Simulation summary

At the PET-OMat-S (machine-learned potential) level, CaLaYCu<sub>6</sub> (#191) shows a heat of formation of -0.19 eV atom⁻¹.
According to HSE06@PBE, BaSrNH (#8) has a calculated VBM–CBM gap of 2.85 eV.
According to DFT-r2SCAN, Fe4Co2PtNi3 (Amm2) (at 3 GPa) has a DOS within ~0.2 eV of E<sub>F</sub> of 0.668 states/eV per atom, a spin polarisation of the electronic states near the Fermi level of -62.14 % and a largest atomic spin magnetic moment of 3.048 μ_B.
According to SOGGA11, Ti<sub>2</sub>Mn<sub>2</sub>Ir<sub>2</sub>GaSi (#21) (UUD spin structure) has a DOS within ~0.4 eV of E<sub>F</sub> of 0.839 states/eV per atom, a spin polarisation of the electronic states near the Fermi level of -33.77 %, a largest atomic spin magnetic moment of 0.407 μ_B and an energy relative to the ferromagnetically initialized state of -0.002 meV per Mn atom.
According to DFT-HSE06, Zr<sub>2</sub>RhNiCu<sub>2</sub>In<sub>2</sub> (#115) has a calculated VBM–CBM gap of 0.00 eV.
At the HISS level, Ca<sub>2</sub>Rh (#139) shows a calculated VBM–CBM gap of 0.00 eV.
According to DFT-HSE06, Na2SO3 (P21/c) has a calculated smallest direct gap of 6.634 eV.
At the DFT-r2SCAN level, YC<sub>12</sub> (#225) shows a heat of formation of 1.98 eV atom⁻¹.